compound & symmetry & system & method & remark & result \\
\hline
reaction Al(CH3CH(CH2)CH3)(dmap)* → Al(CH3CH(CH2)CH3)* + dmap* on Al/Cu-terminated θ-CuAl2(101) & - & dmap: 1-dimethylamino-2-propoxide & r²SCAN+rVV10//rev-vdW-DF2 & this method puts whole depositions too far uphill & reaction energy (each species adsorbed separately) 0.58 eV \\
shorted metal-ferroelectric-metal structure of Pca2_1 Hf0.5Zr0.5O2(001) with W(110) as top and bottom electrodes & - & 8 cation planes thick, ordered alloy, bcc W strained to fit the film, abrupt single-domain model, polarization relative to cubic fluorite, Pt replacing the metal in the top electrode's first plane, P pointing toward the top interface & r²SCAN+rVV10 & not checked against measurements & mean out-of-plane polar cation-anion offset in the bulk 0.29 Å \\
A-type La2O3 & - & (Y_{La} + Zr_{La}) complex, charge 0, spin 1/2, about Cs symmetry, nucleus: O with 1 Zr at 2.06 Å and 3 La at 2.45 to 2.94 Å, 2.06 Å from the atom with the most spin & r²SCAN on HSE06 geometries & this charge is never the stable one & quadrupole coupling eQVzz/h of ¹⁷O 0.84 MHz; net spin on the atom (in its Voronoi cell) 0.013 electrons \\
2H-WS2 & - & (N_{S} + Ta_{W}) complex, 2H polytype, at the measured lattice, charge 0, Cs symmetry, local vibrational mode: the 2nd highest of 4, mainly a stretch of Ta-N & RPBE & - & harmonic wavenumber 592 cm-1 \\
Ru(0001), with a quarter layer of O in hcp hollows (2×2) & - & C atom (in C8H20N2Si; bonded to 2 H, N and C; C-N 1.47 Å, C-C 1.52 Å; one of 2 alike) of reacted SiH2(NEt2)2 (split into C8H20N2Si (on O and Ru) and 2 × H (on Ru)), coverage 0.57 per nm² & PBEsol ΔSCF on r²SCAN+rVV10 geometries & its lab check passed, but had no case like this; other products may be lower & core-level C 1s binding energy (from the Fermi level, calibrated to one measured line) 285.38 eV \\
galena (PbS) & - & N_{S}, dopant-favourable growth limit, (Δμ_N, Δμ_S) = (-1.03, -1.34) eV with respect to the elements & r²SCAN+rVV10 with HSE06 band edges & not checked against measurements & formation energy with Fermi level at valence band top (charge +1) 3.99 eV; formation energy with Fermi level at valence band top (charge -1) 3.31 eV; formation energy with Fermi level in mid gap 2.91 eV \\
interstitial oxygen in amorphous indium gallium zinc oxide (In:Ga:Zn = 3:1:1) & - & site hosting a peroxo group at defect charge 0, one O neighboring Zn at 1.99 Å and In at 2.18 Å, its partner three In at 2.15, 2.24 and 2.64 Å, Fermi level at the bottom of the conduction band, with respect to 1/2 O2 & DFT-HSE06 & a learned potential made the glass; not checked against measurements, and a related check on crystals missed; a single hole may be bound too weakly; one site in one model & formation energy (charge -1) 0.67 eV \\
monoclinic HfO2 & - & (S_{O} + Ti_{Hf}) complex, charge -1, spin 1/2, on the O site with 3 Hf at a mean 2.08 Å, about C1 symmetry, nucleus: Hf with 6 O at 2.04 to 2.29 Å and 1 S at 2.49 Å, 3.95 Å from the atom with the most spin & DD-PBE0 on HSE06 geometries & - & net spin on the atom (in its Voronoi cell) 0.008 electrons \\
C interstitial near the polar-face interfaces of SiO2 on 4H-SiC, model 3 & - & 4.9 Å past interface 1 into amorphous SiO2 on the 4H-SiC(0001) Si face, bonds to 1 O and 1 Si when charged +2, to 1 O and 2 Si when charged -1 & DFT-HSE06 & one site in one model; a metastable level; includes a wider rearrangement of the stack; the defect moves or rebonds away from this site; not converged with the cell's size; its depth differs with its charge; this method missed its lab check & transition level above valence band of 4H-SiC (+2/+1) 0.58 eV; transition level below conduction band of 4H-SiC (+2/+1) 2.55 eV; transition level above valence band of amorphous SiO2 (+2/+1) 3.24 eV; transition level below conduction band of amorphous SiO2 (+2/+1) 4.23 eV \\
pristine (001) facet of C54-type TiSi2 & - & F atom (bonded to C; F-C 1.35 Å; one of 3 alike) of intact adsorbed hexafluoroacetylacetone (enol), 0.64 nm⁻² coverage & r²SCAN ΔSCF on r²SCAN+rVV10 geometries & not checked against measurements; the thin slab distorts; the surface is metastable, as it has a lower form & core-level F 1s binding-energy shift (relative to F bonded to C in gaseous Hhfac, F-C 1.35 Å, after adding the adsorbate-free surface's work function) -2.51 eV; initial-state part of the F 1s shift (relative to F bonded to C in gaseous Hhfac, F-C 1.35 Å, after adding the adsorbate-free surface's work function) -0.67 eV; final-state (screening) part of the F 1s shift (relative to F bonded to C in gaseous Hhfac, F-C 1.35 Å, after adding the adsorbate-free surface's work function) -1.84 eV \\
amorphous indium zinc oxide (In:Zn = 2:1 in atomic ratio) with interstitial oxygen & - & at a site where it rests at charge 0 as a peroxide ion, with O bonded to In at 2.16 Å, In at 2.36 Å, In at 2.43 Å, In at 2.57 Å, and O bonded to In at 2.20 Å, In at 2.31 Å, Fermi level at the conduction band minimum, against ½O2 & DD-PBE0 & a learned potential made the glass; not checked against measurements, and a related check on crystals missed; a single hole may be bound too weakly; one site in one model; a lower form of another sort isn't counted & formation energy (charge -1) 0.51 eV \\
amorphous HfO2 capped with amorphous La2O3 & - & O atom (bonded to 3 La at 2.25 to 2.35 Å; 3.8 Å from the defect's centre; 6.1 Å into the amorphous La2O3 from the interface) at an O vacancy (charge 0; 3.5 Å into the amorphous La2O3 from the interface) in a stack & HSE06 ΔSCF & atoms' shifts narrowly missed their lab check; one small model of the interface; includes a wider rearrangement of the stack; atoms move off their sites; the atoms were relaxed in a higher electronic state & core-level O 1s binding-energy shift (relative to the mean line inside the amorphous La2O3 without the defect) -0.14 eV \\
α-Al2O3 & R-3c & (Ga_{Al} + Cu_{i}) complex, charge +2, spin 1/2, about C1 symmetry, nucleus: O with 1 Cu at 1.90 Å, 3 Al at 1.90 to 2.09 Å and 1 Ga at 2.17 Å, 1.9 Å from the atom with the most spin & DFT-HSE06 & - & net p spin on the atom (in its PAW sphere) 0.077 electrons \\
α-cristobalite SiO2(101) surface with 4.9 single silanol groups per nm² & - & band of the O-H stretch of OH bonded to La (one mode per cell) at the reacting site after the step La-O-H* + HfCl4 → La-O-HfCl3* + HCl (earlier: LaCp3 binds at O-H and loses Cp as CpH, then H2O replaces the grafted group's Cp with OH, releasing CpH (twice)), A_cell = 1.6 nm² & r²SCAN+rVV10 & not checked against measurements; the product may have lower forms & infrared intensity (per cell, field normal to the surface) 27 km/mol \\
RuSi & Pm-3m & La_{Si} & DFT-r2SCAN & - & Bader charge of La 1.02 e; magnetic moment of La 0 μB; relaxation volume 17.6 Å³; shortest La-Ru distance 2.69 Å; shortest La-Si distance 3.01 Å \\
Ge–O bond cleavage in Ge(SiH3)3-OH (a cluster model of SiGe) by HF in aqueous solution & - & 1 M etchant, +3 explicit H2O, direct reaction, no adduct formed & ωB97M-V/C-PCM//B3LYP-D4 & this method missed its lab check; the change with temperature is unreliable & log10 of the Eyring rate per bond in s⁻¹ (80 °C, 1 mol/L of etchant) -0.3 \\
layered hexagonal (held flat) AlN with Y on 33.3% of the cation sites & - & clamped to the wurtzite phase's (0001) plane at -2% biaxial strain, one quasi-random Al32Y16N48 cell & r²SCAN+rVV10 & not checked against measurements & lattice constant a 3.279 Å; lattice constant c 5.190 Å \\
amorphous In-Ga oxide (In:Ga = 2:1) & - & mean spectrum of 8 random O atoms, defect-free, quenched sample 7, 1 eV broadening, energy scale calibrated to ZnO's measured peak & LAK with a full core hole on r²SCAN geometries & such values missed their lab check; a learned potential made the glass & onset of the O K-edge absorption (where the cross-section reaches 0.25 Mb) 531.80 eV; centroid of the O K-edge absorption (over 528 to 548 eV) 538.41 eV; peak energy of the O K-edge absorption (1st of 2 peaks) 533.8 eV; peak energy of the O K-edge absorption (2nd of 2 peaks) 538.5 eV \\
reaction AlH(Me-amd)* → Al(Me-amd)* + H* on Al/Ru-terminated RuAl(110) & - & Me-amd: N,N'-dimethylacetamidinate & RPBE//rev-vdW-DF2 & the top lies below the separated reactants or products & activation barrier from the adsorbed reactant 0.07 eV \\
bare Cu(111) slab & - & N atom (in C8H24N4Ta; bonded to 2 C and Ta; one of 4 alike) of the adsorbed product of the step Ta(NMe2)5 → Ta(NMe2)4* + NMe2*, 1.14 nm⁻² coverage & r²SCAN ΔSCF on r²SCAN+rVV10 geometries & its lab check passed, but had no case like this; the product may have lower forms; the hole is probably overscreened in this small cell & core-level N 1s binding energy (from the Fermi level, calibrated to one measured line) 399.01 eV \\
amorphous indium gallium zinc oxide with an atomic ratio of In:Ga:Zn = 3:2:1 & - & Ga atom (bonded to 5 O; to 6 O without the defect; 2.82 Å from the defect) at an O vacancy with one H 2.3 Å away (charge -1; as H on metal; the missing O was bonded to 2 In and 2 Ga; the metals nearest to the vacant site are In at 1.8 Å, Ga at 2.2 Å, In at 2.4 Å, Ga at 2.4 Å and In at 2.8 Å) & LAK on r²SCAN geometries & such values missed their lab check; a learned potential made the glass; metals trap two of the electrons, and in HSE06 such forms are almost never as stable as charge +1 & quadrupole coupling C_Q of ⁷¹Ga 26.6 MHz \\
gaseous Rh(iPr-amd) & - & name: (N,N'-diisopropylacetamidinato)rhodium & binary-encounter-Bethe (BEB) theory on Hartree-Fock orbitals with an ωB97M-V threshold & not checked against measurements; a ground state's spin is unsure; spin-contaminated & electron-impact ionization rate coefficient (Maxwellian electrons, kT = 2 eV) 1.8e-15 m³/s; electron-impact ionization rate coefficient (Maxwellian electrons, kT = 3 eV) 9.6e-15 m³/s \\
NH2* → NH* + H* on Rh(100) & - & - & RPBE//rev-vdW-DF2 & - & activation barrier from the adsorbed reactant 1.22 eV \\
wurtzite GaN & P63mc & (Fe_{Ga} + P_{N}) complex, charge -1, spin 2, about Cs symmetry, nucleus: Ga with 4 N at 1.95 Å, 4.74 Å from the atom with the most spin & DD-PBE0 on HSE06 geometries & the isotropic part lacks core polarization & isotropic ⁶⁹Ga hyperfine coupling a 12.4 MHz; axial ⁶⁹Ga hyperfine coupling b (A∥ = a + 2b) 0.84 MHz \\